r²SCAN run on ordered Sr0.5Ca0.5Ag2Al2 (Imma, No. 74) finished: density of states N(E) averaged over approximately E_F ± 0.4 eV = 0.474 states/eV per atom, enthalpy of mixing ΔH_mix from the P4/nmm end members SrAg2Al2 and CaAg2Al2 = 0.969 meV per atom
LDA run on Cu3InO2 (Ibam, No. 72), neutral missing Cu atom (site 1 of 2), 36-atom cell finished: density of states N(E) averaged over approximately E_F ± 0.4 eV = 0.216 states/eV per atom
r2SCAN+SOC run on Mo7TiN8 (P-6m2, No. 187), Sb substituting for Mo (site 3 of 4), 14.3% Sb finished: density of states N(E) averaged over approximately E_F ± 0.4 eV = 0.338 states/eV per atom
r²SCAN run on YNbSn (P4/nmm), neutral Sn vacancy, 24-atom cell finished: density of states N(E) averaged over approximately E_F ± 0.4 eV = 0.875 states/eV per atom
GGA-PBEsol run on Sn2AuPdNi8 (P-1, No. 2) finished: density of states N(E) averaged over approximately E_F ± 0.4 eV = 1.312 states/eV per atom, enthalpy of mixing ΔH_mix from the C2/m end members Ni4AuSn and Ni4PdSn = 1.454 meV per atom
r2SCAN+SOC run on Cu7In6 (R-3m) finished: density of states N(E) averaged over approximately E_F ± 0.4 eV = 0.319 states/eV per atom
GGA-PBEsol run on Au (Im-3m, No. 229), substitutional Sc atom, 1 in 32 finished: density of states N(E) averaged over approximately E_F ± 0.4 eV = 0.278 states/eV per atom
r²SCAN run on Ga3Pd4Ca2Si (P-4m2, No. 115), Pt substituting for Pd (site 1 of 3), 25% Pt finished: density of states N(E) averaged over approximately E_F ± 0.4 eV = 0.466 states/eV per atom